Calculated properties

At the rev-vdW-DF2//r²SCAN+rVV10 level, the reaction HfCp(NMe2)3 → C11H22HfN3* + H* (by C-H scission; HfCp(NMe2)3 = (cyclopentadienyl)tris(dimethylamido)hafnium) at a full inhibitor layer of methanethiol (bound by MeSH → CH3S* + ½ H2; 6.1 per nm²) on clean Cu(111) (lateral cell area: 1.48 nm²) (remark: not checked against measurements; other bonds change too; the inhibitors move aside, over an unknown barrier) shows a reaction energy from the separated reactants to the adsorbed products of 0.72 eV. According to LAK on r²SCAN geometries, an O atom (bonded to 1 In and 3 Zn; 3.89 Å from the defect) at an O vacancy (charge +2; the missing O was bonded to 1 In, 1 Ga and 1 Zn; nearest metals In at 2.3 Å, Zn at 2.5 Å, Ga at 2.7 Å, In at 3.4 Å and In at 3.5 Å) in a-InGaZnO (In:Ga:Zn = 1:1:4) (remark: such values missed their lab check; a learned potential made the glass) has a NQCC C_Q for ¹⁷O of -2.51 MHz. At the HSE06 on r²SCAN+rVV10 geometries level, polar orthorhombic (Pca21) HfO2 with Y on 6.25% of the cation sites and Nb on 6.25% of the cation sites ((001) film at +2% biaxial strain, one quasi-random Hf28Y2Nb2O64 cell) (remark: not checked against measurements) shows a theoretical energy gap (counting any defect levels) of 4.67 eV. According to ωB97M-V//ωB97X-D3(BJ), gaseous CH2Ph⁻ (anion of: benzyl radical) has a spin degeneracy of the electronic ground state of 1. According to ωB97M-V//ωB97X-D3(BJ), the gas-phase silylation Cu(Me-amd) + SiH4 → Cu(SiH3) + HMe-amd (HMe-amd: N,N'-dimethylacetamidine, Me-amd: N,N'-dimethylacetamidinate) (remark: not checked against measurements) has an enthalpy of the singlet transition state relative to the separated reactants at 298 K of -8.9 kJ mol⁻¹. At the transition-state theory on rev-vdW-DF2//r²SCAN+rVV10 level, H2 adsorbed on Si(100)-(2×1), with one H on each dimer atom, carrying the product of Si-H* + MoCl5 → Si-MoCl4* + HCl (cell footprint 1.18 nm², gas pressure set to 10 Pa) (remark: not checked against measurements) shows a log₁₀ of the equilibrium fractional surface coverage of the undissociated molecule at 250 °C, reactions excluded of -7.1. At the transition-state theory on r²SCAN+rVV10 level, the etch step (*O)2SiF2 + COF2(g) → (*O)SiF3 + *OCOF (COF2 breaking the Si-O back bond) on amorphous SiO2 with 4.1 F per nm² (at the Si that starts bonded to F at 1.56, F at 1.58, O at 1.60 and O at 1.61 Å, whose 1.61 Å bond breaks, 1.45 nm² cell) (remark: this method missed its lab check on barriers; one patch of a glass that a learned potential made; one site of one small amorphous model; the surface is metastable, as it has a lower form) shows a common logarithm of the rate in s⁻¹ per empty site for crossing the barrier from the gas at 1 Torr and 25 °C of -22.3, a common logarithm of the rate in s⁻¹ per empty site for crossing the barrier from the gas at 1 Torr and 250 °C of -12.4, a common logarithm of the rate in s⁻¹ per empty site for crossing the barrier from the gas at 1 Torr and 600 °C of -7.0, a log10 of the rate constant in s⁻¹ for reaction from the adsorbed state at 25 °C of -17.4, a log10 of the rate constant in s⁻¹ for reaction from the adsorbed state at 250 °C of -5.3 and a log10 of the rate constant in s⁻¹ for reaction from the adsorbed state at 600 °C of 1.1. According to rev-vdW-DF2 on r²SCAN+rVV10 geometries, a single Ti adatom on freestanding graphene with a six-atom vacancy where one complete ring is removed (remark: the same calculation in r2SCAN+rVV10 missed its lab check) has an E_ads at the most favorable site, referenced to the isolated atom, positive for binding of 9.16 eV and a lowest-energy-site energy with respect to an adatom on the pristine monolayer of -7.40 eV. At the r²SCAN-D4//ωB97X-D3(BJ) level, gaseous (SiMeCl2)2 (name: 1,1,2,2-tetrachloro-1,2-dimethyldisilane) (remark: this method's mean absolute error is over its lab check's limit) shows a vertical ionization energy of 9.31 eV and an EA_ad of 0.73 eV. At the ωB97M-V//ωB97X-D3(BJ) level, gaseous HfCp(NH2) (name: amido(cyclopentadienyl)hafnium) (remark: spin-contaminated) shows a spin degeneracy of the electronic ground state of 1. According to DFT (r2SCAN), cleavage through a sheet of interstitial H in the (0001) plane of Ru in P63/mmc (31.58 H per nm² or 2 per primitive cell of the plane, neutral cell, cut between atomic planes 2.13 Å apart) has a decohesion energy without relaxation at a separation of 0.25 Å beyond the equilibrium interplanar spacing of 0.367 J/m², a decohesion energy without relaxation at a separation of 0.45 Å beyond the equilibrium interplanar spacing of 0.935 J/m², a decohesion energy without relaxation at a separation of 0.65 Å beyond the equilibrium interplanar spacing of 1.531 J/m², a decohesion energy without relaxation at a separation of 0.9 Å beyond the equilibrium interplanar spacing of 2.178 J/m², a decohesion energy without relaxation at a separation of 1.4 Å beyond the equilibrium interplanar spacing of 2.985 J/m² and a decohesion energy without relaxation at a separation of 2.2 Å beyond the equilibrium interplanar spacing of 3.453 J/m². According to DFT (r2SCAN), an O atom (bonded to 4 In at 2.10 to 2.41 Å) in a-InGaZnO (In:Ga:Zn = 10:1:1) (quenched structure 1, no defects) (remark: such values missed their lab check; a learned potential made the glass) has a NQCC C_Q for ¹⁷O of 2.57 MHz and a quadrupole asymmetry parameter η of 0.45. According to PBE0-D3(BJ)/SMD//B3LYP-D4, H3O⁺-promoted acid hydrolysis of the Si–O bond of the SiF3–OB(OH)2 cluster in water (model of borosilicate glass) (explicit solvation by 3 further H2O, 1 mol dm⁻³ etchant, by an associative mechanism) (remark: this method missed its lab check; probably too high, as the hydronium must stay beside the bond) has a G(reactant complex) − G(separated reactants) at 25 °C of 33.9 kJ mol⁻¹, a G(first intermediate, adduct) − G(separated reactants) at 25 °C of 41.1 kJ mol⁻¹, a Gibbs energy of the Si–O bond-forming transition state (TS2) at 25 °C measured from the reactants at infinite separation of 71.6 kJ mol⁻¹, a G_rel of intermediate 2 (adduct, 25 °C, reference: reactants at infinite separation) of 58.5 kJ mol⁻¹, a relative free energy ΔG of the adduct INT3 at 25 °C with the separated reactants as reference of 57.4 kJ mol⁻¹ and a relative Gibbs free energy of transition state 4 at 25 °C (Si–O bond cleavage and H transfer, separated reactants = 0) of 66.3 kJ mol⁻¹. According to transition-state theory on optB88-vdW//r²SCAN+rVV10, the reaction Ru(acac)2(CO)2 → Ru(acac)2(CO)* + CO (Ru(acac)2(CO)2 = bis(acetylacetonato)dicarbonylruthenium) on OH-terminated a-MoO3 (4.1 OH/nm²) as a model for molybdenum native oxide (cell footprint 1.46 nm², gas pressure set to 10 Pa) (remark: r2SCAN+rVV10 missed its lab check on sticking probabilities; an upper limit; from a constrained structure, not a true saddle; its electronic state is in doubt; one patch of a glass that a learned potential made; with estimated vibrations) has a decadic logarithm of the rate coefficient in s⁻¹ for reaction out of the adsorbed state at 250 °C of -5.4. At the r²SCAN ΔSCF on r²SCAN+rVV10 geometries level, a P atom (bonded to 3 H, and to Al of the surface) of intact adsorbed PH3 on bare AlN(10-10) (coverage 1.08 per nm²) (remark: its lab check passed, but had no case like this) shows a P 2p3/2 core-level binding energy (CLBE, from the surface's pre-adsorption vacuum level, aligned to one measured peak) of 136.73 eV. At the r²SCAN+rVV10 level, one N2 molecule in OSG (SiCOH) with a Si-CH2-Si to Si-O-Si ratio of 1:3 (Si32C16O48H32 cell) (at the bottleneck window of one cell, a ring made up of 7 Si, 1 C and 6 O, centered 1.53 Å from the nearest atom of the guest-free glass, shortest contact r(N···H) = 2.38 Å) (remark: the glass is a bond-switching model; the top is approximate, as no saddle converged) shows a jump length across the barrier of 5.6 Å, a net displacement of the most displaced host atom in the barrier-crossing event of 0.6 Å, an energy barrier for that single jump from its higher-energy side at coarser settings of 0.46 eV and an E_m of that single hop from its lower-energy site (coarser settings) of 1.15 eV. At the HSE06-D3(BJ)//r²SCAN+rVV10 level, the etch step *HfBr + HBr(g) → *HfBr-Br + H (on 1 O) (HBr splitting its H-Br bond; once the site has reacted with 1 HBr) on bare m-HfO2(-111) surface (lateral cell area of 1.31 nm²) (remark: not checked against measurements) shows an E_ads of the reactant prior to reaction (more negative = stronger binding) of -0.81 eV. At the PBE0-D3(BJ)//ωB97X-D3(BJ) level, the gas-phase dissociative electron attachment e⁻ + HfCp2Cl2 → HfCpCl2 + Cp⁻ (remark: not checked against measurements) shows a thermodynamic energy threshold E_thr at 0 K of 2.14 eV. At the PBE0-D3(BJ)//ωB97X-D3(BJ) level, the gas-phase ion-pair formation e⁻ + Mo(NtBu)2F2 → Mo(NtBu)F2⁻ + NtBu⁺ (rearranged) + e⁻ (remark: not checked against measurements) shows a thermodynamic energy threshold E_thr at 0 K of 9.26 eV. According to TASK, H_i near the SiO2/Si0.75Ge0.25(001) interface, Si0.75Ge0.25 strained to Si (host a-SiO2, depth from interface 2: 2.0 Å, bonded neighbors: 1 O at q = +1, 1 H at q = -1) (remark: one site in one model; a metastable level in HSE06; the defect moves or rebonds away from this site; its depth differs with its charge; the same calculation in HSE06 missed its lab check) has a (0/-1) charge transition level above the VBM of Si0.75Ge0.25 of 0.37 eV. According to r²SCAN+rVV10, a free-standing (100) slab of polar orthorhombic (Pca21) ZrO2 with 8 cation layers (polar axis: c, in-plane lattice: relaxed, reference area: as cut, adsorbates: none) (remark: not checked against measurements) has a total energy of the corresponding bulk phase relative to the bulk m-phase (P21/c) of 34.8 meV per cation. At the DFT (PBEsol) level, the amorphous phase of ZrN (from a melt-quench simulation) (remark: a learned potential made the glass) shows a characteristic distance from N to its nearest N neighbour of 2.79 Å, a typical nearest-neighbor distance d_NN from N sites to Zr atoms of 2.12 Å and a characteristic distance from Zr to its nearest Zr neighbour of 3.00 Å. At the r²SCAN+rVV10 with PBEsol's Born charges and ε∞ level, anatase-type TiO2 containing 2 interstitial H and 1 Ti-site Pb for every 8 formula units (most stable configuration found, cell and ions fully relaxed, P2 symmetry, ideal anatase axes (a ≤ b), single-domain response at fixed strain, T = 0 K) (remark: this method missed its lab check) shows a min. principal dielectric constant (static) of 27.6, a second-largest principal static dielectric constant of 34.1 and a static dielectric constant ε_s (largest principal component) of 38.0. According to rev-vdW-DF2, the surface reaction CH2CHCH2_ads → CH2CHCH_ads + H_ads on single-crystal Mo(110) (remark: not checked against measurements) has a reaction energy E_rxn, non-interacting separate adsorbates of -0.37 eV.